First-principles data

HSE06 on r2SCAN geometries predicts that a Ga atom (bonded to 5 O at 1.83 to 2.15 Å) in amorphous In-Ga-Zn oxide (In:Ga:Zn = 1:1:4) (defect-free, quenched sample 3) (remark: such values missed their lab check; a learned potential made the glass) has a C_Q (e²qQ/h) of ⁷¹Ga of 26.6 MHz.
ωB97M-V/SMD//B3LYP-D4 with no outer waters and a literature proton hydration energy gives the reversible dissociation of C₃H₇NO₂(aq) to C₃H₆NO₂⁻(aq) and H⁺(aq) (ligand, in any protonation state: β-alaninate) (remark: this method missed its lab check; the method's mean absolute error on like measurements is 3.0 log units) a pK_a at 25 °C of 10.1 and a Δ_rG° at 25 °C of 57.7 kJ mol⁻¹.